Computed values

A silicon vacancy (V(Si)) in β-silicon carbide (lowest formation energy configuration for each q) was studied in HSE06 (remark: the spin is unsure; not checked against measurements), where its change in formation energy at a hydrostatic volume change of -1.5% (charge 0) equals 73 meV, its change in formation energy at a hydrostatic volume change of +1.5% (charge 0) equals -86 meV, its change in formation energy at -2% biaxial strain in the (001) plane in the most favourable orientation (charge 0) equals 33 meV, its change in formation energy at +2% biaxial strain in the (001) plane in the most favourable orientation (charge 0) equals -239 meV, its change in formation energy at -1% strain under uniaxial stress along [110] in the most favourable orientation (charge 0) equals 20 meV and its change in formation energy at +1% strain under uniaxial stress along [110] in the most favourable orientation (charge 0) equals -58 meV.
A boron atom occupying a silicon lattice site (B(Si)) in alpha-quartz silica (lowest formation energy configuration for each q) was studied in HSE06 (remark: not checked against measurements), where its change in formation energy at a hydrostatic volume change of -1.5% (charge -1, Fermi level at the valence band top) equals -45 meV, its change in formation energy at a hydrostatic volume change of +1.5% (charge -1, Fermi level at the valence band top) equals 41 meV, its change in formation energy at -2% biaxial strain in the (001) plane (charge -1, Fermi level at the valence band top) equals -94 meV, its change in formation energy at +2% biaxial strain in the (001) plane (charge -1, Fermi level at the valence band top) equals 72 meV, its change in formation energy at -1% strain under uniaxial stress along [100] in the most favourable orientation (charge -1, Fermi level at the valence band top) equals -29 meV and its change in formation energy at +1% strain under uniaxial stress along [100] in the most favourable orientation (charge -1, Fermi level at the valence band top) equals -6 meV.
Iridium at a substitutional site (Ir(C)) in diamond (carbon) (lowest formation energy configuration for each q) was studied in HSE06, where its change in formation energy at a hydrostatic volume change of -1.5% (charge -1, Fermi level at the valence band top) equals 628 meV, its change in formation energy at a hydrostatic volume change of +1.5% (charge -1, Fermi level at the valence band top) equals -612 meV, its change in formation energy at -2% biaxial strain in the (001) plane in the most favourable orientation (charge -1, Fermi level at the valence band top) equals 1261 meV, its change in formation energy at -1% strain under uniaxial stress along [110] in the most favourable orientation (charge -1, Fermi level at the valence band top) equals 254 meV and its change in formation energy at +1% strain under uniaxial stress along [110] in the most favourable orientation (charge -1, Fermi level at the valence band top) equals -512 meV.
Within HSE06, N on B's site in BN (space group F-43m) (in its lowest form at each charge) (remark: not checked against measurements) is found to have a change in formation energy at a hydrostatic volume change of -1.5% (charge 0) of 66 meV, a change in formation energy at a hydrostatic volume change of +1.5% (charge 0) of -67 meV, a change in formation energy at -2% biaxial strain in the (001) plane in the most favourable orientation (charge 0) of 120 meV, a change in formation energy at +2% biaxial strain in the (001) plane in the most favourable orientation (charge 0) of -156 meV, a change in formation energy at -1% strain under uniaxial stress along [110] in the most favourable orientation (charge 0) of -66 meV and a change in formation energy at +1% strain under uniaxial stress along [110] in the most favourable orientation (charge 0) of -139 meV.
Within PBEsol, a vacancy (V(Rh)) in fcc rhodium (remark: this method missed its lab check) is found to have a change in formation energy at a hydrostatic volume change of -1.5% of -141 meV, a change in formation energy at a hydrostatic volume change of +1.5% of 125 meV, a change in formation energy at -2% biaxial strain in the (111) plane of -337 meV, a change in formation energy at +2% biaxial strain in the (111) plane of 193 meV, a change in formation energy at -1% strain under uniaxial stress along [100] of -42 meV and a change in formation energy at +1% strain under uniaxial stress along [100] of 28 meV.
Within HSE06, interstitial hydrogen (H(i)) in tetragonal germanium dioxide (lowest formation energy configuration for each q) (remark: not checked against measurements) is found to have a change in formation energy at a hydrostatic volume change of -1.5% (charge +1, Fermi level at the valence band top) of 70 meV, a change in formation energy at a hydrostatic volume change of +1.5% (charge +1, Fermi level at the valence band top) of -71 meV, a change in formation energy at -2% biaxial strain in the (001) plane (charge +1, Fermi level at the valence band top) of 126 meV, a change in formation energy at +2% biaxial strain in the (001) plane (charge +1, Fermi level at the valence band top) of -162 meV, a change in formation energy at -1% strain under uniaxial stress along [100] in the most favourable orientation (charge +1, Fermi level at the valence band top) of -28 meV and a change in formation energy at +1% strain under uniaxial stress along [100] in the most favourable orientation (charge +1, Fermi level at the valence band top) of -65 meV.
Within HSE06, Si on N's site next to a vacancy of N in β-Si3N4 (space group P63/m) (in its lowest form at each charge) (remark: not checked against measurements) is found to have a change in formation energy at a hydrostatic volume change of -1.5% (charge 0) of 276 meV, a change in formation energy at a hydrostatic volume change of +1.5% (charge 0) of -283 meV, a change in formation energy at -2% biaxial strain in the (001) plane (charge 0) of 450 meV, a change in formation energy at +2% biaxial strain in the (001) plane (charge 0) of -572 meV, a change in formation energy at -1% strain under uniaxial stress along [100] in the most favourable orientation (charge 0) of -96 meV and a change in formation energy at +1% strain under uniaxial stress along [100] in the most favourable orientation (charge 0) of -362 meV.
Within HSE06, interstitial germanium (Ge(i)) in diamond cubic silicon (lowest formation energy configuration for each q) is found to have a change in formation energy at a hydrostatic volume change of -1.5% (charge 0) of 142 meV, a change in formation energy at a hydrostatic volume change of +1.5% (charge 0) of -140 meV, a change in formation energy at -2% biaxial strain in the (001) plane in the most favourable orientation (charge 0) of 187 meV, a change in formation energy at +2% biaxial strain in the (001) plane in the most favourable orientation (charge 0) of -311 meV, a change in formation energy at -1% strain under uniaxial stress along [110] in the most favourable orientation (charge 0) of 7 meV and a change in formation energy at +1% strain under uniaxial stress along [110] in the most favourable orientation (charge 0) of -131 meV.